Calculated properties

- BaTa2O6 (barium tantalum oxide) [#55]: HSE06 computed minimum vertical gap between the valence and conduction bands 5.11 eV, computed electronic band gap Eg with SOC included 4.45 eV, density 7.92 g cm⁻³, energy above the convex hull of competing phases 7 meV/atom [experiment: BaTa2O6 (hexagonal, P6/mmm): density = 7.65 g/cm³ (experimental density); BaTa2O6 (orthorhombic): band gap = 4.1 eV; BaTa2O6 (tetragonal, P4/mbm): band gap = 3.8 eV]
- K2SnO3 (potassium tin oxide) [#62]: HSE06 computed minimum vertical gap between the valence and conduction bands 3.93 eV, computed electronic band gap Eg with SOC included 3.93 eV
- Bi3O2Se3 [I4/mmm]: HSE06 computed minimum vertical gap between the valence and conduction bands 0.92 eV, computed electronic band gap Eg with SOC included 0.39 eV
- Ba7HfN6 (barium hafnium nitride) [#60]: HSE06 computed minimum vertical gap between the valence and conduction bands 2.14 eV
- K2PbTe2 [C2/c]: HSE06 computed minimum vertical gap between the valence and conduction bands 1.92 eV, computed electronic band gap Eg with SOC included 1.62 eV
- Li2FeSiO4 [#31]: HSE06 computed minimum vertical gap between the valence and conduction bands 3.69 eV, density 3.27 g cm⁻³, energy above the convex hull of competing phases -28 meV/atom
- CaY2O4 [Fd-3m]: HSE06 computed minimum vertical gap between the valence and conduction bands 5.93 eV
- V2As4O15 [#4]: HSE06 computed minimum vertical gap between the valence and conduction bands 3.73 eV
- Na3SF [#62]: HSE06 computed minimum vertical gap between the valence and conduction bands 3.78 eV
- ordered inverse spinel Zn2TiO4: HSE06 computed minimum vertical gap between the valence and conduction bands 4.16 eV [experiment: Zn2TiO4 (cubic inverse spinel, Fd-3m): optical gap = 3.56 eV (direct Tauc plot, phase assigned within multiphase powder, diffuse reflectance Tauc plot)]
- Ag2ZnZrSe4 (silver zinc zirconium selenide) [#82], NM calculation: r2SCANh computed minimum vertical gap between the valence and conduction bands 2.56 eV, density 5.41 g cm⁻³
- BaCuSF [#129]: HSE06 computed minimum vertical gap between the valence and conduction bands 2.76 eV, computed electronic band gap Eg with SOC included 2.76 eV [experiment: band gap = 3.2 eV (298 K, bulk sample, undoped), band gap = 3.2 eV (P4/nmm, 298 K, bulk, undoped)]